crystal & symmetry & case & theory & result \\
\hline
orthorhombic Nb₈Fe & Fmmm & (0 0 1) surface plane, 6.8 Å film & N12 & density of states N(E) averaged over approximately E_F ± 0.2 eV 1.272 states/eV per atom; spin polarisation of the electronic states near the Fermi level 6.28 %; maximum atom-resolved spin moment 1.313 Bohr magnetons \\
Cr3Si-type Ta₃Pt & - & - & r2SCAN meta-GGA & cell parameter a 5.169 angstrom; volumetric mass density 17.74 g/cc; mean NN distance 2.661 angstrom; average distance between Pt and its 12 nearest neighbours 2.890 angstrom \\
hexagonal Fe₃Si & P6₃/mmc & (0001) surface plane, 6.1 Å film & PBEsol+DMFT & largest local d moment surviving at long times in the paramagnet 1.445 Bohr magnetons; maximum short-time (τ = 0) d-shell moment 2.179 Bohr magnetons; quasiparticle mass enhancement 3.113 \\
ZrNiCuAl & P-6m2 & Ti substituting for Zr (8-fold site), 1 in 8 & DFT (PBEsol) & density of states N(E) averaged over approximately E_F ± 0.4 eV 0.579 states/eV per atom \\